DFT results

## hexagonal gallium nitride, Al_Ga-Mg_Ga pair, charge 0, spin 1/2, about C1 symmetry, nucleus: Ga with 4 N at 1.90 to 1.96 Å, 1.9 Å from the atom with the most spin
HSE results
remark: may not be the lowest state of this charge; not fully relaxed; the cell is far too small for this state
⁶⁹Ga nuclear quadrupole coupling eQV_zz/h: -12.6 MHz
asymmetry parameter of the electric-field-gradient (EFG) tensor: 0.13
atomic spin population (Voronoi partitioning): -0.002 electrons
s-projected spin magnetization within the atom's PAW sphere: -0.002 electrons
p-projected spin magnetization within the atom's PAW sphere: -0.002 electrons
d-projected spin magnetization within the atom's PAW sphere: 0.003 electrons

## amorphous multicomponent oxide with In, Ga and Zn cations in a mole ratio of 2:1:3, Zn atom (bonded to 4 O at 1.90 to 2.06 Å), no defects, quench #3
LAK on r2SCAN geometries results
remark: such values missed their lab check; a learned potential made the glass
⁶⁷Zn quadrupole coupling C_Q (eQV_zz/h): 38.9 MHz

## *Ta(CH₃O)₃(NH₂) + *H → *Ta(CH₃O)₂(NH₂) + *CH₃OH step over N-terminated ε-phase TaN(101̄1)
harmonic transition-state theory on r2SCAN+rVV10//rev-vdW-DF2 results
remark: the same calculation in rev-vdW-DF2 missed its lab check on barriers; a much lower path may exist; only an estimate, as no saddle converged
log10(kf/s⁻¹) at 200 °C, per site at unit coverages: -9.7
log10(kf/s⁻¹) at 300 °C, per site at unit coverages: -5.3
log10(kf/s⁻¹) at 400 °C, per site at unit coverages: -2.2
log10 of the reverse reaction rate per site in s⁻¹ at unit coverages and 300 °C: 8.9

## alpha-antimony telluride, Pt_Sb center
HSE results
remark: a lower state may be missing; a charge may not be stable; a further charge may be stable; this method missed its lab check
lowest stable charge state: -1 e